Relaxed structures from a DFT study of interstitial O near the interface of amorphous HfO2 on amorphous Al2O3

They can include metastable forms and reference structures, such as a clean host or a free molecule. Learned potentials proposed many of the starting structures, and made any amorphous part.

A periodic cell (Al52Hf40O159), relaxed in r2SCAN:
251
Lattice="11 0 0 0 11 0 0 0 23.3476" pbc="T T T"
Al 3.332 7.159 0.024
O 0.776 4.501 0.152
Hf 0.079 6.541 0.248
Hf 1.216 9.479 0.333
Hf 4.703 2.262 0.456
O 9.686 3.079 0.509
O 3.784 5.44 0.525
O 2.449 0.143 0.581
O 7.161 7.244 0.613
Hf 8.182 1.853 0.799
Hf 4.523 9.989 1.028
O 10.102 8.243 1.124
Hf 8.093 8.928 1.057
O 1.794 7.595 1.154
O 4.439 7.834 1.339
O 8.645 10.993 1.456
O 7.494 4.939 1.562
O 0.992 1.909 1.694
O 6.362 9.831 1.739
Hf 5.367 5.781 1.844
O 4.434 1.115 2.037
O 5.076 3.73 1.966
O 10.199 5.619 1.997
Hf 0.083 3.746 2.149
O 0.943 9.836 2.35
O 7.084 1.77 2.609
Hf 2.36 0.71 2.794
O 3.508 9.916 2.798
O 1.677 4.369 3.015
Hf 2.887 7.971 3.083
Hf 10.666 8.352 3.134
O 8.478 9.019 3.122
Hf 8.453 5.245 3.297
O 3.91 6.257 3.295
Hf 7.472 10.905 3.315
O 9.568 3.472 3.541
O 6.623 6.433 3.469
O 1.163 7.166 3.612
Hf 5.298 2.603 3.684
O 3.448 1.89 4.127
O 9.414 6.949 4.151
O 7.127 3.985 4.362
O 8.988 0.556 4.492
O 1.283 0.828 4.48
O 4.544 4.215 4.597
Hf 2.619 5.111 4.571
O 6.363 9.755 4.57
Hf 7.456 7.936 4.683
O 10.766 9.176 4.936
Hf 8.411 2.51 5.085
O 3.128 8.324 5.087
O 6.475 1.582 5.186
Hf 10.785 0.102 5.529
O 1.879 3.544 5.619
Hf 5.743 5.557 5.615
O 7.768 6.105 5.793
O 5.732 7.604 5.756
Hf 4.669 9.375 5.833
O 1.286 6.097 5.917
O 4.178 0.323 5.998
Hf 10.395 7.217 6.088
Hf 2.634 1.677 6.158
O 10.258 2.056 6.186
O 10.07 5.124 6.21
O 8.575 8.652 6.16
O 3.828 5.842 6.39
O 1.422 0.064 6.905
O 8.123 3.2 6.942
O 4.345 2.814 7.029
Hf 0.707 4.269 7.108
Hf 5.659 1.229 7.199
Hf 2.571 7.191 7.203
O 0.786 8.277 7.222
O 9.926 10.608 7.439
O 6.269 5.023 7.509
Hf 8.412 5.133 7.522
O 5.941 10.103 7.492
O 7.76 0.838 7.562
O 3.723 8.906 7.565
Hf 7.952 9.845 7.588
O 1.561 2.493 7.878
O 9.51 6.997 7.896
Hf 9.462 1.833 8.102
O 1.653 5.581 8.369
Hf 0.644 9.923 8.421
O 10.106 3.863 8.456
O 3.828 0.733 8.622
Hf 4.952 4.041 8.687
O 6.005 2.324 8.944
O 2.724 7.962 9.229
O 10.959 0.821 9.401
O 8.368 9.273 9.408
Hf 4.158 9.838 9.397
O 4.231 5.835 9.542
Hf 2.2 1.618 9.614
O 3.224 3.454 9.63
O 8.346 5.496 9.566
O 2.081 10.428 9.839
Hf 9.414 7.372 9.909
O 8.86 2.229 10.013
O 5.714 8.437 10.024
O 0.031 8.67 9.984
Hf 2.315 5.147 10.247
O 5.782 10.908 10.344
O 2.212 7.284 10.396
O 0.811 3.852 10.574
Hf 9.564 4.112 10.553
O 5.658 3.919 10.807
Hf 5.604 1.839 10.896
Hf 4.484 7.187 11.011
O 10.438 6.073 11.076
Hf 7.176 9.616 11.063
Hf 10.124 0.911 11.311
O 3.7 1.521 11.257
O 3.619 9.071 11.369
O 8.307 7.883 11.506
Hf 1.492 9.034 11.547
O 1.253 1.481 11.602
O 8.161 0.317 11.769
O 10.153 2.751 12.134
O 8.216 4.455 12.085
Al 6.479 4.741 12.085
O 3.148 5.829 12.089
O 6.094 6.489 12.082
Al 0.859 3.226 12.241
O 10.888 10.17 12.155
Al 2.708 1.246 12.732
O 6.408 2.07 12.746
Al 10.705 6.297 12.818
O 1.064 7.488 12.907
Al 7.443 7.342 12.998
O 6.776 9.105 13.009
O 0.575 4.788 13.164
O 2.056 10.455 13.233
Al 8.048 1.335 13.367
O 2.214 2.931 13.384
O 9.012 6.374 13.607
O 4.185 0.64 13.666
O 9.752 0.76 13.704
Al 2.686 6.572 13.662
O 6.534 4.585 13.88
Al 0.257 10.71 13.913
Al 8.324 4.553 13.996
O 3.497 8.174 14.004
Al 5.563 1.532 14.232
O 8.576 2.819 14.324
Al 3.531 10.006 14.266
O 4.324 5.857 14.53
O 6.963 0.463 14.567
Al 1.475 4.085 14.709
Al 6.784 9.693 14.688
O 6.7 7.314 14.76
O 0.819 1.213 14.897
Al 10.165 2.132 14.935
Al 4.846 7.521 15.044
O 1.902 5.828 15.113
Al 5.341 4.6 15.154
O 10.774 9.641 15.23
O 5.121 9.494 15.31
O 5.173 2.796 15.419
O 10.793 3.799 15.388
O 8.189 9.163 15.626
O 8.387 5.202 15.812
O 3.01 10.788 15.785
Al 8.182 7.278 15.88
O 2.366 3.188 16.008
Al 2.152 1.334 16.053
O 9.958 7.067 16.22
O 9.617 1.201 16.336
Al 9.283 10.401 16.366
Al 10.218 5.18 16.459
Al 0.027 8.447 16.514
O 4.271 7.349 16.714
Al 2.245 6.249 16.839
O 5.822 4.886 16.898
Al 4.314 10.286 16.998
Al 5.478 2.386 17.179
O 1.597 7.917 17.16
O 5.26 0.715 17.323
Al 7.606 4.657 17.348
O 7.218 2.842 17.382
O 0.696 5.498 17.383
O 7.344 7.153 17.49
Al 8.486 1.647 17.576
O 10.313 9.682 17.646
O 7.981 10.971 17.611
O 2.465 1.537 17.759
Al 2.513 3.376 17.797
Al 5.601 7.614 17.824
O 9.556 4.366 17.947
O 3.169 5.167 17.921
O 5.512 9.332 18.035
O 2.946 10.058 18.21
O 4.385 3.155 18.432
Al 4.881 4.975 18.47
Al 2.109 8.645 18.693
Al 6.857 10.24 18.708
O 1.149 3.529 18.966
O 9.125 2.042 19.139
Al 0.14 5.037 19.052
O 7.601 5.123 19.089
O 5.309 6.577 19.189
Al 10.685 10.365 19.239
Al 2.682 0.495 19.259
Al 8.012 6.966 19.268
O 9.734 6.855 19.509
O 7.665 8.856 19.498
O 0.852 0.617 19.566
Al 8.805 3.83 19.594
O 0.67 8.975 19.676
O 1.12 6.238 19.979
O 3.057 7.911 19.953
O 6.702 0.425 20.097
Al 0.995 2.288 20.212
O 2.747 1.978 20.299
O 5.35 4.429 20.279
Al 3.974 3.196 20.394
O 9.45 10.779 20.397
Al 8.263 1.273 20.535
Al 0.009 7.542 20.461
O 3.782 10.637 20.541
O 10.255 4.214 20.554
Al 2.697 6.3 20.786
O 7.825 3.033 20.864
Al 5.736 6.09 20.985
O 7.278 6.983 21.004
O 2.987 4.519 21.129
Al 3.991 8.884 21.145
Al 7.267 8.723 21.207
Al 5.283 0.3 21.265
O 5.068 2.23 21.425
O 5.679 9.374 21.523
Al 6.375 3.486 21.646
O 4.339 6.966 21.723
O 0.495 2.407 21.926
Al 9.569 10.642 22.142
O 0.098 8.078 22.165
O 8.495 1.019 22.311
Al 10.398 3.869 22.354
O 6.406 5.097 22.41
O 1.961 6.338 22.435
O 8.418 9.313 22.421
O 9.47 5.542 22.715
O 3.137 8.971 22.782
Al 2.525 4.553 22.906
O 0.116 10.957 22.885
O 5.157 0.374 23.045
Al 1.363 1.532 23.302
O 6.619 2.717 23.298
O 2.84 2.786 23.251
Al 7.801 5.718 23.316

A periodic cell (Al52Hf40O159, charge +2), relaxed in HSE06:
251
Lattice="11 0 0 0 11 0 0 0 23.3476" pbc="T T T"
Al 3.295 7.16 0.049
O 0.735 4.51 0.156
Hf 0.032 6.543 0.254
Hf 1.173 9.494 0.329
Hf 4.681 2.272 0.428
O 9.656 3.067 0.516
O 2.403 0.16 0.551
O 3.748 5.453 0.552
O 7.072 7.24 0.636
Hf 8.155 1.825 0.795
Hf 4.478 9.994 1.008
O 9.998 8.202 1.145
Hf 8.025 8.926 1.06
O 1.7 7.613 1.221
O 4.382 7.825 1.376
O 8.558 10.962 1.476
O 7.455 4.98 1.602
O 0.966 1.925 1.68
Hf 5.353 5.81 1.845
O 6.29 9.813 1.807
O 4.393 1.112 2.006
O 5.051 3.731 1.962
O 10.169 5.618 2.027
Hf 0.037 3.747 2.124
O 0.824 9.895 2.333
O 7.065 1.748 2.638
Hf 2.328 0.71 2.742
O 3.394 9.907 2.719
O 1.639 4.378 3.01
Hf 2.864 7.974 3.128
Hf 10.615 8.389 3.112
O 8.424 9.017 3.157
Hf 8.437 5.263 3.332
O 3.876 6.253 3.334
Hf 7.374 10.862 3.347
O 9.525 3.471 3.529
O 6.579 6.436 3.523
Hf 5.307 2.605 3.647
O 1.107 7.245 3.769
O 3.491 1.805 4.134
O 9.421 6.978 4.177
O 7.071 3.944 4.344
O 1.266 0.828 4.445
O 8.962 0.532 4.474
Hf 2.63 5.033 4.526
O 4.527 4.206 4.602
Hf 7.48 7.917 4.741
O 6.326 9.707 4.696
Hf 8.388 2.48 5.024
O 10.734 9.158 4.982
O 3.251 8.371 5.078
O 6.459 1.54 5.183
Hf 10.747 0.101 5.457
O 1.869 3.47 5.558
Hf 5.798 5.509 5.596
O 7.815 5.987 5.691
O 5.772 7.52 5.893
O 1.485 6.038 6.001
Hf 10.674 7.176 5.998
Hf 4.698 9.27 6.023
Hf 2.648 1.62 6.055
O 10.177 5.099 6.113
O 4.181 0.235 6.171
O 10.303 2.039 6.165
O 8.528 8.622 6.249
O 3.943 5.576 6.716
O 1.479 0.006 6.805
O 4.309 2.774 6.934
O 8.176 3.167 6.879
Hf 0.704 4.137 7.05
Hf 5.684 1.253 7.211
O 0.981 8.224 7.277
Hf 8.504 5.095 7.433
O 9.976 10.608 7.424
O 6.374 5.029 7.514
Hf 2.662 6.956 7.527
O 7.767 0.816 7.581
Hf 7.99 9.826 7.642
O 5.935 10.097 7.704
O 9.693 6.926 7.812
O 1.649 2.41 7.855
O 3.737 8.698 7.867
Hf 9.487 1.786 8.061
Hf 0.804 9.992 8.3
O 10.123 3.795 8.408
Hf 4.754 4.172 8.384
O 1.466 5.473 8.409
O 5.994 2.552 8.805
O 4.066 0.868 8.87
O 3.861 6.154 9.314
O 0.058 0.774 9.388
O 8.55 9.157 9.401
Hf 4.397 9.918 9.439
O 8.44 5.473 9.494
O 3.198 3.633 9.64
Hf 2.229 1.716 9.693
Hf 9.483 7.212 9.791
O 2.212 10.393 9.765
O 1.675 7.624 9.905
O 0.413 8.338 9.915
O 8.939 2.158 9.989
O 5.898 8.443 10.04
Hf 2.086 5.248 10.291
O 0.87 3.669 10.527
Hf 9.579 4.018 10.528
O 5.957 10.941 10.511
Hf 5.516 1.964 10.699
O 5.551 4.065 10.773
Hf 4.71 7.079 10.917
O 10.621 5.948 10.955
Hf 7.377 9.595 11.102
O 3.705 8.841 11.165
Hf 10.225 0.891 11.309
O 3.678 1.628 11.302
O 8.147 7.518 11.381
Hf 1.655 9.023 11.611
O 1.286 1.449 11.664
O 9.313 8.346 11.683
O 8.303 0.293 11.762
O 3.123 6.111 11.903
O 8.244 4.395 12.024
O 10.19 2.755 12.128
Al 6.505 4.603 12.101
O 6.148 6.387 12.12
O 0.036 10.153 12.075
Al 0.891 3.206 12.262
O 6.431 2.143 12.584
Al 10.733 6.319 12.734
Al 2.748 1.276 12.789
O 1.091 7.502 12.866
O 6.978 8.995 13.002
O 0.701 4.84 13.063
Al 7.441 7.197 13.101
O 2.157 10.435 13.227
Al 8.111 1.357 13.275
O 2.245 2.955 13.402
O 9.063 6.287 13.537
O 9.842 0.76 13.649
Al 2.726 6.608 13.627
O 4.23 0.667 13.661
O 6.604 4.57 13.891
Al 0.316 10.697 13.902
Al 8.39 4.526 14.002
O 3.518 8.208 13.969
Al 5.621 1.601 14.11
O 8.618 2.791 14.278
Al 3.62 10.033 14.303
O 6.991 0.483 14.418
O 4.363 5.869 14.422
Al 6.849 9.725 14.634
Al 1.517 4.115 14.708
O 6.734 7.251 14.798
O 0.878 1.198 14.881
Al 10.21 2.119 14.906
Al 4.871 7.538 15.016
Al 5.372 4.622 15.132
O 1.953 5.854 15.086
O 5.192 9.478 15.218
O 10.804 9.64 15.211
O 10.807 3.831 15.3
O 5.209 2.805 15.364
O 8.2 9.185 15.632
O 8.422 5.192 15.806
O 3.077 10.816 15.8
Al 8.185 7.323 15.946
O 2.372 3.199 16.012
Al 2.184 1.352 16.063
O 9.956 7.089 16.213
O 9.63 1.21 16.308
Al 10.225 5.19 16.445
Al 9.304 10.414 16.371
Al 0.042 8.458 16.511
O 4.285 7.334 16.668
Al 2.263 6.267 16.831
O 5.826 4.887 16.876
Al 5.496 2.41 17.145
Al 4.302 10.349 17.068
O 1.607 7.929 17.168
O 7.238 2.854 17.339
Al 7.615 4.661 17.332
O 5.308 0.735 17.357
O 0.708 5.508 17.352
O 7.329 7.16 17.507
Al 8.498 1.66 17.558
O 10.343 9.704 17.634
O 8 10.982 17.605
O 2.482 1.548 17.765
Al 2.532 3.391 17.802
Al 5.583 7.62 17.816
O 9.579 4.382 17.946
O 3.176 5.178 17.908
O 5.496 9.342 18.002
O 2.925 10.08 18.234
O 4.399 3.17 18.41
Al 4.886 4.979 18.46
Al 2.086 8.661 18.712
Al 6.837 10.27 18.683
O 1.157 3.549 18.956
Al 0.143 5.046 19.035
O 9.103 2.054 19.132
O 7.596 5.118 19.071
O 5.291 6.584 19.18
Al 10.675 10.386 19.242
Al 2.655 0.517 19.283
Al 7.981 6.968 19.283
O 9.699 6.884 19.529
O 7.609 8.869 19.49
O 0.832 0.647 19.568
Al 8.802 3.838 19.589
O 0.647 8.993 19.692
O 1.094 6.256 19.984
O 3.03 7.926 19.971
O 6.679 0.431 20.097
Al 0.978 2.322 20.21
O 2.732 2.008 20.301
O 5.335 4.44 20.281
Al 3.959 3.223 20.409
O 9.424 10.782 20.389
Al 8.243 1.279 20.529
O 10.255 4.216 20.549
Al 10.98 7.557 20.47
O 3.749 10.65 20.564
Al 2.667 6.318 20.807
O 7.826 3.042 20.873
Al 5.698 6.098 20.993
O 7.236 6.992 21.005
O 2.969 4.545 21.148
Al 7.221 8.734 21.194
Al 3.957 8.893 21.163
Al 5.264 0.301 21.264
O 5.047 2.253 21.447
O 5.64 9.382 21.538
Al 6.372 3.495 21.648
O 4.302 6.975 21.738
O 0.468 2.417 21.924
Al 9.528 10.626 22.13
O 0.065 8.088 22.186
O 8.463 1.008 22.31
Al 10.36 3.868 22.351
O 6.376 5.101 22.419
O 8.364 9.308 22.428
O 1.925 6.356 22.464
O 9.425 5.535 22.737
O 3.103 8.966 22.813
Al 2.496 4.568 22.918
O 0.064 10.95 22.884
O 5.146 0.379 23.045
Al 1.335 1.556 23.287
O 6.61 2.723 23.311
O 2.812 2.804 23.252
Al 7.758 5.724 23.337

A periodic cell (Al52Hf40O159, charge +2), relaxed in HSE06:
251
Lattice="11 0 0 0 11 0 0 0 23.3476" pbc="T T T"
Al 3.311 7.163 0.018
O 0.757 4.516 0.148
Hf 0.058 6.55 0.225
Hf 1.197 9.491 0.337
Hf 4.694 2.295 0.428
O 9.679 3.079 0.509
O 3.76 5.456 0.532
O 2.423 0.162 0.56
O 7.127 7.26 0.62
Hf 8.179 1.842 0.804
Hf 4.509 9.993 0.969
O 10.073 8.235 1.138
Hf 8.079 8.935 1.067
O 1.751 7.603 1.169
O 4.414 7.829 1.338
O 8.587 10.979 1.486
O 7.476 4.988 1.579
O 0.982 1.925 1.681
Hf 5.361 5.813 1.827
O 6.322 9.822 1.772
O 4.41 1.162 2.016
O 5.07 3.755 1.952
O 10.198 5.657 2.026
Hf 0.064 3.762 2.121
O 0.908 9.825 2.368
Hf 2.345 0.708 2.748
O 7.09 1.766 2.659
O 3.466 9.934 2.685
O 1.652 4.369 3.016
Hf 2.909 7.998 3.065
Hf 10.683 8.28 3.123
O 8.436 9.005 3.152
Hf 8.433 5.261 3.307
O 3.92 6.278 3.33
Hf 7.384 10.863 3.322
O 9.526 3.481 3.511
O 6.593 6.45 3.503
Hf 5.277 2.62 3.643
O 1.208 7.143 3.684
O 3.47 1.81 4.145
O 9.412 6.955 4.197
O 7.07 3.974 4.333
O 1.249 0.841 4.446
O 8.944 0.537 4.478
Hf 2.577 5.148 4.54
O 4.483 4.205 4.593
Hf 7.449 7.933 4.723
O 6.325 9.735 4.684
Hf 8.361 2.493 5.004
O 3.203 8.463 5.006
O 10.757 9.126 4.953
O 6.422 1.578 5.192
Hf 10.731 0.081 5.431
O 1.869 3.529 5.574
Hf 5.708 5.547 5.565
O 7.735 6.04 5.748
O 5.741 7.574 5.855
O 1.3 6.061 6.005
Hf 4.651 9.291 5.988
O 4.165 0.269 6.133
Hf 2.614 1.653 6.063
O 10.043 5.087 6.149
Hf 10.469 7.192 6.088
O 10.263 2.051 6.152
O 8.546 8.623 6.233
O 3.801 5.807 6.448
O 1.439 0.019 6.812
O 8.087 3.14 6.886
O 4.307 2.813 7.016
Hf 0.626 4.153 7.021
Hf 5.655 1.248 7.181
O 0.858 8.226 7.293
Hf 8.376 5.077 7.444
O 9.93 10.608 7.396
O 6.225 5.034 7.499
Hf 2.553 6.966 7.476
O 7.725 0.779 7.56
Hf 7.955 9.802 7.653
O 5.89 10.085 7.696
O 1.587 2.437 7.843
O 3.647 8.711 7.824
O 9.513 6.915 7.863
Hf 9.436 1.771 8.035
Hf 0.735 9.991 8.293
O 10.038 3.788 8.41
O 1.432 5.458 8.396
Hf 4.816 4.067 8.565
O 3.901 0.802 8.754
O 5.975 2.438 8.901
O 3.833 6.137 9.3
O 0.013 0.781 9.366
O 8.567 9.235 9.447
Hf 4.326 9.908 9.385
O 8.279 5.443 9.523
Hf 2.207 1.709 9.644
O 3.135 3.634 9.667
O 2.123 10.352 9.797
Hf 9.308 7.178 9.859
O 1.521 7.617 9.94
O 0.25 8.323 9.908
O 8.859 2.101 9.97
O 5.894 8.426 10.011
Hf 2.044 5.259 10.28
O 0.804 3.705 10.513
Hf 9.511 3.965 10.488
O 5.869 10.929 10.476
Hf 5.587 1.91 10.833
O 5.543 4.061 10.773
O 10.464 5.881 10.918
Hf 4.686 7.088 10.892
O 3.658 8.811 11.088
Hf 7.308 9.607 11.111
Hf 10.197 0.878 11.285
O 3.706 1.611 11.258
O 8.391 7.818 11.527
Hf 1.594 9.066 11.549
O 1.287 1.461 11.615
O 8.276 0.273 11.792
O 3.079 6.142 11.928
O 8.221 4.362 12.022
O 10.159 2.732 12.089
Al 6.506 4.673 12.083
O 6.189 6.441 12.079
O 10.995 10.183 12.092
Al 0.87 3.183 12.227
O 0.417 7.592 12.547
O 6.479 2.124 12.649
Al 10.52 6.08 12.694
Al 2.77 1.276 12.752
Al 7.493 7.302 13.023
O 6.877 9.085 13.023
O 0.659 4.805 13.052
O 2.194 10.504 13.195
Al 8.146 1.357 13.318
O 2.247 2.956 13.36
O 1.551 7.905 13.351
O 4.287 0.691 13.633
O 8.973 6.216 13.555
O 9.86 0.78 13.669
Al 2.938 6.627 13.698
O 6.554 4.539 13.873
O 3.773 8.252 13.944
Al 0.348 10.724 13.905
Al 8.318 4.511 14.042
Al 5.658 1.603 14.179
O 8.638 2.803 14.31
Al 3.676 10.064 14.281
O 7.042 0.517 14.493
O 4.452 5.905 14.466
Al 1.543 4.1 14.688
Al 6.88 9.764 14.68
O 6.811 7.299 14.77
O 0.897 1.22 14.889
Al 10.236 2.131 14.933
O 2.034 5.817 15.062
Al 5.007 7.583 15.063
Al 5.391 4.614 15.174
O 10.83 9.674 15.219
O 10.84 3.835 15.308
O 5.251 9.564 15.344
O 5.226 2.808 15.413
O 8.248 9.204 15.637
O 8.419 5.181 15.822
O 3.116 10.835 15.775
Al 8.221 7.342 15.946
O 2.408 3.2 15.995
Al 2.219 1.354 16.055
O 9.99 7.084 16.173
O 9.665 1.226 16.336
Al 10.231 5.179 16.438
Al 9.349 10.429 16.383
Al 0.075 8.461 16.486
O 4.383 7.371 16.686
Al 2.25 6.241 16.816
O 5.861 4.896 16.901
Al 4.378 10.328 17.031
O 1.642 7.918 17.136
Al 5.521 2.409 17.189
O 0.714 5.499 17.34
O 5.333 0.741 17.384
O 7.26 2.857 17.378
Al 7.644 4.663 17.365
O 7.381 7.178 17.518
Al 8.529 1.667 17.584
O 10.376 9.688 17.636
O 8.044 10.986 17.629
O 2.508 1.557 17.755
Al 2.553 3.393 17.792
O 9.591 4.379 17.944
O 3.2 5.189 17.887
Al 5.643 7.648 17.857
O 5.542 9.36 18.068
O 2.971 10.078 18.195
O 4.411 3.187 18.421
Al 4.904 4.999 18.464
Al 2.135 8.66 18.679
Al 6.892 10.274 18.719
O 1.181 3.551 18.95
Al 0.165 5.051 19.035
O 7.634 5.134 19.097
O 9.142 2.067 19.153
O 5.33 6.59 19.195
Al 10.717 10.38 19.24
Al 2.702 0.512 19.256
Al 8.03 6.976 19.302
O 9.751 6.877 19.515
O 7.663 8.867 19.521
O 0.875 0.64 19.552
Al 8.833 3.848 19.606
O 0.702 8.992 19.672
O 1.142 6.263 19.948
O 3.076 7.928 19.945
O 6.727 0.44 20.119
Al 1.018 2.311 20.2
O 2.769 2.001 20.288
O 5.371 4.444 20.276
Al 3.991 3.223 20.395
O 9.473 10.793 20.393
Al 8.287 1.291 20.548
O 10.287 4.24 20.55
Al 0.032 7.561 20.45
O 3.796 10.652 20.54
Al 2.707 6.321 20.781
O 7.867 3.055 20.895
Al 5.731 6.1 20.994
O 7.276 6.99 21.026
O 3.001 4.545 21.126
Al 3.991 8.901 21.143
Al 7.254 8.733 21.222
Al 5.294 0.316 21.261
O 5.08 2.259 21.434
O 5.671 9.387 21.558
Al 6.399 3.5 21.65
O 4.329 6.979 21.726
O 0.491 2.417 21.91
Al 9.566 10.634 22.133
O 0.089 8.092 22.164
O 8.502 1.015 22.323
Al 10.385 3.869 22.345
O 6.389 5.105 22.425
O 1.944 6.351 22.426
O 8.408 9.319 22.434
O 9.45 5.541 22.728
O 3.122 8.977 22.786
Al 2.513 4.57 22.895
O 0.095 10.959 22.898
O 5.157 0.405 23.039
O 2.825 2.807 23.237
Al 1.35 1.554 23.287
O 6.631 2.725 23.312
Al 7.782 5.742 23.316
